compound; system; functional; shortest bond from adsorbate C to surface Ti [Å]; shortest bond from adsorbate O to surface Ti [Å]; largest change in C-C bond length on adsorption [Å]; largest change in Si-O bond length on adsorption [Å]; largest change in C-O bond length on adsorption [Å]
SiPh(OMe)3 adsorbed on bare TiN(100); molecularly adsorbed at 0.56 per nm²; r²SCAN+rVV10; 2.26; 2.28; 0.099; 0.045; 0.020